ordered Hf0.75Zr0.25Se2 (space group C2/m), under biaxial strain of +2% in the (100) plane
functional: r2SCAN+D3(BJ)
remark: doubtful
mean electron mass: 0.57 m_e

Hf4Zr3Mn (space group Pmm2)
functional: PBE
longest distance from Hf to its first shell of neighbours: 3.240 Å

CoPt2Ni (space group I-4m2)
functional: r2SCAN
remark: doubtful: it includes the strain energy of another functional's geometry
energy of formation: -0.1 eV/atom

GeC (space group P3m1), -4.5% biaxial strain in the (0001) plane, other dimensions held
functional: r2SCAN
lowest optical phonon at the zone centre (negative if imaginary): 59.31 cm⁻¹
mean electronic relative permittivity: 7.177
long-wavelength refractive index (mean over directions): 2.679
birefringence (extraordinary less ordinary index): 0.138